r2SCAN+rVV10 gives a surface O atom (bonded to 3 Hf, and to Si of the adsorbate; 1.2 Å below the adsorbate-free surface's top heavy atom) beside intact adsorbed Si2H6 on hydroxylated monoclinic HfO2(-111), with 2.3 terminal OH and 2.3 bridging OH per nm² (coverage 0.76 per nm²) a d$_{min}$(O–Hf) of 2.25 Å, a max. O-Hf bond distance of 2.39 Å and a substrate–adsorbate bond distance d(O–Si) of 1.72 Å.